ZnTe (F-43m) with Na on 1.56% of the Zn sites (2.8×10²⁰ cm⁻³), periodic array of neutral dopants, at the undoped r2SCAN+rVV10 lattice
functional: r2SCAN
remark: not checked against measurements
change from spin-orbit coupling in the Fermi level's depth in the band (undoped host with as many holes in rigid bands): 0.095 eV

γ-InSe (R3m) with 6.25 % of the Se atoms substituted by As, i.e. 1.1×10²¹ As per cm³, bulk layered crystal, periodic array of neutral dopants, site beside 3 In (in its layer's lower half, along z), at the undoped r2SCAN+rVV10 lattice, site symmetry 3m
functional: r²SCAN on r²SCAN+rVV10 geometries
remark: not checked against measurements; another form is close in energy, and other methods may prefer it
change from spin-orbit coupling in the Fermi level's depth in the band (undoped host with as many holes in rigid bands): 0.014 eV

Zn2SnO4 (P4122) with W on 6.25% of the Zn sites (1.5×10²¹ cm⁻³), periodic array of neutral dopants, site beside 6 O, at the undoped r2SCAN lattice, site symmetry 2
functional: r2SCAN
remark: not checked against measurements
change from spin-orbit coupling in the Fermi level's depth in the band (undoped host with as many electrons in rigid bands): 0.000 eV

wurtzite CdSe (P6₃mc) in which 1.39% of the Cd sites hold In, a dopant density of 2.4×10²⁰ cm⁻³, ordered array of charge-neutral dopants, undoped lattice constants from r2SCAN+rVV10
functional: r2SCAN
remark: not checked against measurements
change from spin-orbit coupling in the Fermi level's depth in the band (undoped host with as many electrons in rigid bands): 0.003 eV